AlN(0001) with 0.75 ML OH and 0.25 ML H2O together capping every top Al atom, Cl atom (no bond to the surface; accepting 3 H bonds from O) of reacted HCl (split into Cl (with no bond to the surface) and H (on O)), coverage 1.00 per nm² by r2SCAN on r2SCAN+rVV10 geometries (remark: the slab has an unscreened polarization field; the surface is metastable, as it has a lower form; other products may be lower) -> initial-state Bader charge of Cl (no core hole) -0.71 e, Bader charge of Cl with the core hole (hole charge included) 0.07 e, Bader electron gain ΔN of the adsorbate in response to core ionization (overestimates the transferred charge) 0.22
the reaction SiBr2I2* → SiBrI2* + Br* on Mo/Si-terminated tetragonal MoSi2(110) by rev-vdW-DF2 (remark: not checked against measurements) -> energy of reaction with all species adsorbed separately -0.79 eV
amorphous mixed oxide of indium, gallium and zinc in the atomic proportions 2:1:3, Zn atom (bonded to 4 O; 3.73 Å from the defect) at an O vacancy holding one H (charge +1; as H on metal; the missing O was bonded to 2 In, 1 Ga and 1 Zn; nearest metals Ga at 1.7 Å, In at 2.2 Å, In at 2.5 Å, Zn at 2.5 Å and Ga at 3.2 Å) by r²SCAN (remark: such values missed their lab check; a learned potential made the glass) -> ⁶⁷Zn C_Q 21.1 MHz, asymmetry parameter η of the electric field gradient tensor 0.51
isolated slab with 6 metal-atom layers built from bulk P42/nmc ZrO2 in the (101) orientation, indexed on a 3.6 × 3.6 × 5.2 Å cell, bare, doped with 2 Dy for Zr and 1 O vacancy per 45 Å² cell, dopants in the outermost cation layer by r2SCAN+rVV10 (remark: this method missed its lab check; the doped film is only metastable with the dopants in the middle) -> segregation energy of Dy from the film's middle, negative if favorable -0.511 eV per Dy
P on Si's site with added H near the interface of HfO2/SiO2 on Si(001), 2.1 Å into the Si from interface 1, the upper (001) face of Si against SiO2 by HSE06 (remark: one site in one model; shallow levels aren't counted; includes a wider rearrangement of the stack) -> charge state stable for all Fermi levels in the Si band gap 0.00 e
beta-Ga2O3, nearest-neighbor S_O–Be_Ga pair, charge 0, spin 1/2, on the Ga site with 4 O at a mean 1.84 Å and the O site with 3 Ga at a mean 1.91 Å, about Cs symmetry, nucleus: Ga with 5 O at 1.93 to 2.11 Å and 1 S at 2.32 Å, 2.32 Å from the atom with the most spin, mean of 2 alike by HSE06 (remark: this charge is never the stable one; the isotropic part lacks core polarization) -> Fermi contact term for ⁶⁹Ga -50.9 MHz, Ga-69 dipolar hyperfine constant A_dip (A∥ = A_iso + 2A_dip) -0.82 MHz
lone calcium atom on a free-standing one-layer 1T-HfS2 membrane with two S vacancies, one in each face and as near each other as possible, where it lands by r2SCAN+rVV10 (remark: the spin state depends on the k-mesh) -> Hirshfeld magnetic moment of Ca 0.06 μ_B, net spin magnetization 2 μ_B
clean (2×2) adatom-reconstructed Si(111) surface, with rest atoms, after uptake of 15.6 Br atoms/nm², 1.53 nm² cell by r2SCAN+rVV10 (remark: a rebuilt layer, which a real surface needn't reach) -> initial mean Bader charge of surface Si later bonded to 1 added Br 0.09 e, q_Si from Bader analysis, averaged over surface Si with 1 bonded added Br, after modification 0.51 e, starting mean length of the surviving Si–Si back bonds at surface Si to which 1 added Br will be bonded 2.380 Å, mean d(Si–Si) of intact back bonds, post-modification, surface Si with 1 added Br 2.327 Å
Ti3SiC2 (P6_3/mmc), vacancy-mediated migration of Ir, on Si's site, paired with a vacancy of Si by optB86b-vdW on r2SCAN geometries (remark: not checked against measurements; the host rearranges differently round the pair and the lone vacancy) -> impurity–vacancy binding energy (positive if attractive) 0.08 eV
bilayer of α-In2Se3-type Ga2Te3 (fourfold side up) on α-In2Se3-type Ga2Te3 (fourfold side down) in AbBcA BcAaB stacking, sites lettered from the bottom, anions in capitals by r2SCAN+rVV10 (remark: not checked against measurements; a layer's own planes slip at some shifts, so it may keep its form only by symmetry) -> calculated bandgap energy 0.28 eV
exchange reaction GeH2Cl2(g) + AlH3(g) → GeH3Cl(g) + AlH2Cl(g) by PW6B95-D3(BJ)//ωB97X-D3(BJ) (remark: not checked against measurements) -> heat of reaction ΔH at 298 K -93.2 kJ/mol
single adsorbed tungsten atom on (0001)-oriented titanium strained 3% in biaxial tension by PBEsol (remark: functionals disagree on its spin) -> nearest-neighbour distance to Ti at the preferred adsorption site 2.38 Å, elevation above the unadsorbed surface's outermost atom at the energetically lowest site 1.50 Å, size of the adatom's Hirshfeld spin moment at its lowest-energy binding site 0.02 μ_B